DFT results

optB86b-vdW predicts that tin selenohypodiphosphate (R-3) has a theoretical monolayer Eg,dir − Eg of 0.31 eV, an IP of the freestanding monolayer of 5.45 eV, a vacuum level difference across the freestanding monolayer of 0.00 eV, a theoretical band gap shift of the free-standing single layer relative to the bulk of 0.34 eV and an isolated-layer net areal moment density m/A of 0 μB per nm².
rev-vdW-DF2 predicts that BeTe2 (P-42_1m) has a theoretical monolayer Eg,dir − Eg of 0.12 eV, an IP of the freestanding monolayer of 5.78 eV, a vacuum level difference across the freestanding monolayer of 0.00 eV, a theoretical band gap shift of the free-standing single layer relative to the bulk of 0.83 eV and an isolated-layer net areal moment density m/A of 0 μB per nm².
r²SCAN+rVV10 gives MgIn2Te4 (I-42m) a theoretical monolayer Eg,dir − Eg of 0.03 eV, an IP of the freestanding monolayer of 5.83 eV, a vacuum level difference across the freestanding monolayer of 0.00 eV, a theoretical band gap shift of the free-standing single layer relative to the bulk of 0.82 eV and an isolated-layer net areal moment density m/A of 0 μB per nm².
r²SCAN+rVV10 gives Be(NH2)Br (C2221) a theoretical monolayer Eg,dir − Eg of 0.00 eV, an IP of the freestanding monolayer of 6.97 eV, a vacuum level difference across the freestanding monolayer of 0.00 eV, a theoretical band gap shift of the free-standing single layer relative to the bulk of 0.30 eV and an isolated-layer net areal moment density m/A of 0 μB per nm².
r²SCAN+rVV10 gives CdI2-type tin diselenide a theoretical monolayer Eg,dir − Eg of 0.35 eV, an IP of the freestanding monolayer of 6.34 eV, a vacuum level difference across the freestanding monolayer of 0.00 eV, a theoretical band gap shift of the free-standing single layer relative to the bulk of 0.20 eV and an isolated-layer net areal moment density m/A of 0 μB per nm².
vdW-DF3-opt2 predicts that MgTeO3 (R-3) has a theoretical monolayer Eg,dir − Eg of 0.13 eV, an IP of the freestanding monolayer of 5.42 eV, a vacuum level difference across the freestanding monolayer of 0.00 eV, a theoretical band gap shift of the free-standing single layer relative to the bulk of 0.85 eV and an isolated-layer net areal moment density m/A of 0 μB per nm².
rev-vdW-DF2 gives InOH (Pmn2_1) a theoretical monolayer Eg,dir − Eg of 0.35 eV, an IP of the freestanding monolayer of 5.04 eV, a vacuum level difference across the freestanding monolayer of 0.00 eV, a theoretical band gap shift of the free-standing single layer relative to the bulk of 1.91 eV and an isolated-layer net areal moment density m/A of 0 μB per nm².
r²SCAN+rVV10 gives Be2H2(NH2)Br (C2) a theoretical monolayer Eg,dir − Eg of 0.36 eV, an IP of the freestanding monolayer of 5.97 eV, a vacuum level difference across the freestanding monolayer of 2.81 eV, a theoretical band gap shift of the free-standing single layer relative to the bulk of -1.25 eV and an isolated-layer net areal moment density m/A of 0 μB per nm².
r²SCAN+rVV10 predicts that Mg(BF4)(HF2) (Cmme) (orbitals: B F H Mg) has a theoretical monolayer Eg,dir − Eg of 0.00 eV, an IP of the freestanding monolayer of 10.95 eV, a vacuum level difference across the freestanding monolayer of 0.00 eV, a theoretical band gap shift of the free-standing single layer relative to the bulk of 0.16 eV and an isolated-layer net areal moment density m/A of 0 μB per nm².
r²SCAN+rVV10 gives MgBr2 (P-3m1) a theoretical monolayer Eg,dir − Eg of 0.00 eV, an IP of the freestanding monolayer of 7.75 eV, a vacuum level difference across the freestanding monolayer of 0.00 eV, a theoretical band gap shift of the free-standing single layer relative to the bulk of 0.63 eV and an isolated-layer net areal moment density m/A of 0 μB per nm².
r²SCAN+rVV10 gives Li2CuTaTe4 (P222) a theoretical monolayer Eg,dir − Eg of 0.37 eV, an IP of the freestanding monolayer of 5.49 eV, a vacuum level difference across the freestanding monolayer of 0.00 eV, a theoretical band gap shift of the free-standing single layer relative to the bulk of 0.19 eV and an isolated-layer net areal moment density m/A of 0 μB per nm².
rev-vdW-DF2 predicts that thallium oxychloride (R-3m) has a theoretical monolayer Eg,dir − Eg of 0.10 eV, an IP of the freestanding monolayer of 8.11 eV, a vacuum level difference across the freestanding monolayer of 0.00 eV, a theoretical band gap shift of the free-standing single layer relative to the bulk of 0.41 eV and an isolated-layer net areal moment density m/A of 0 μB per nm².
rev-vdW-DF2 gives La2GeI2 (R-3m) a theoretical monolayer Eg,dir − Eg of 0.00 eV, an IP of the freestanding monolayer of 5.01 eV, a vacuum level difference across the freestanding monolayer of 0.00 eV, a theoretical band gap shift of the free-standing single layer relative to the bulk of 0.03 eV and an isolated-layer net areal moment density m/A of 0 μB per nm².
r²SCAN+D3 predicts that CuNCl (C2/m) has a theoretical monolayer Eg,dir − Eg of 0.21 eV, an IP of the freestanding monolayer of 5.98 eV, a vacuum level difference across the freestanding monolayer of 0.00 eV, a theoretical band gap shift of the free-standing single layer relative to the bulk of 0.04 eV and an isolated-layer net areal moment density m/A of 0 μB per nm².
r²SCAN+rVV10 gives Na(HF)2F·H2O (C222_1) (orbitals: F H Na O) a theoretical monolayer Eg,dir − Eg of 0.02 eV, an IP of the freestanding monolayer of 8.30 eV, a vacuum level difference across the freestanding monolayer of 0.00 eV, a theoretical band gap shift of the free-standing single layer relative to the bulk of 0.59 eV and an isolated-layer net areal moment density m/A of 0 μB per nm².
rev-vdW-DF2 predicts that yttrium oxybromide (P4/nmm) has a theoretical monolayer Eg,dir − Eg of 0.00 eV, an IP of the freestanding monolayer of 7.37 eV, a vacuum level difference across the freestanding monolayer of 0.00 eV, a theoretical band gap shift of the free-standing single layer relative to the bulk of 0.27 eV and an isolated-layer net areal moment density m/A of 0 μB per nm².